First-principles data

crystal & symmetry & system & method & remark & result \\
\hline
YAg2Zn & C2/c & - & DFT (r2SCAN) & - & density of states within about 0.2 eV of the Fermi level 0.437 states/eV per atom \\
Fe4NiGa2 & R-3m & +0.75% equibiaxial strain in (0001) & optB88-vdW & - & net moment 1.18 μB per atom \\
C4H3N3 & Pc & +1.5% uniaxial strain parallel to [001] & rVV10 & doubtful & mean electron mass 3.15 electron masses \\
HfZr5N6 & P-62m & - & DFT (PBEsol) & - & calculated band gap 0.00 eV \\
MnRh2In & P4/mmm & +1% equibiaxial strain in (001) & DFT (PBEsol) & without LO-TO splitting & top optical phonon 244 cm⁻¹ \\
CaGaSbS & R3m & - & DFT (r2SCAN) & - & volume 30.6 Å³ per atom \\
scheelite-type BaWO4 & I41/a & +4.5% shear strain between [001] and [110] & DFT (r2SCAN) & - & energy relative to the unstrained cell 3.052 meV/atom; shear stress 1.271 GPa \\
Ru6HfGe4 & P-6m2 & - & vdW-DF2 & - & volume 16.6 Å³ per atom \\
MnFeZn2 & I4/mmm & at a pressure of 3 GPa & DFT (PBEsol) & - & net moment 1.21 μB per atom \\
TaGeW2Si2 & Amm2 & - & DFT (PBEsol) & - & volume 14.9 Å³ per atom \\
IrNi2Si4 & R-3m & - & DFT (PBEsol) & - & density of states within about 0.2 eV of the Fermi level 0.304 states/eV per atom; shear modulus (Hill average) 69.77 GPa; Young's modulus (Hill average) 185.3 GPa; elastic constant C11 248.5 GPa; elastic constant C12 175.5 GPa; elastic constant C13 97.20 GPa \\
Ru2PtAl3 & Cmmm & - & r2SCAN+rVV10 & - & energy of formation -0.94 eV per atom \\